| crystal | space group | system | lab value | theory | remark | result |
|---|---|---|---|---|---|---|
| antiperovskite Ca3SnO | Pm-3m | +1.5% biaxial strain in the (111) plane | - | r²SCAN | - | calculated energy band gap 0.17 eV |
| Fe4HfSi3 | P4/mmm | -1% biaxial strain in the (001) plane | - | MACE-MPA-0 (machine-learned potential) | without LO-TO splitting | highest phonon wavenumber at q = 0 (without LO–TO splitting) 340 1/cm |
| BaMg2Se3 | Immm | - | - | PET-OMat-S (machine-learned potential) | - | maximum phonon frequency at Γ (simulation cell) 276.4 1/cm |
| AuIn2Pd2Sb (gold indium palladium antimonide) | R-3m | - | - | optPBE-vdW | - | enthalpy of formation -0.30 eV/atom |
| ordered YSc0.5In0.5N2 | P4/mmm | biaxially strained by -0.5% in the (001) plane | - | r²SCAN | - | average volume per atom 13.4 Å³ per atom |
| K2ThPbSeS3 | Pm | - | - | r²SCAN | - | mean distance between the lead site and the 6 closest atoms 3.010 Å |
| Nb-Ti-Pt compound Nb6TiPt | Pm-3 | - | - | LAK | doubtful: the average over energy may be far from the value at the Fermi level itself, and can even change the other way | mean density of states in a window of roughly ±0.2 eV centred on E_F 1.210 states/eV per atom |
| wurtzite BeSe | P63mc | +1.5% shear strain between [1-100] and [11-20] | unstrained BeSe (F-43m): band gap 4.2 eV | HLE16 | - | calculated energy band gap 4.40 eV |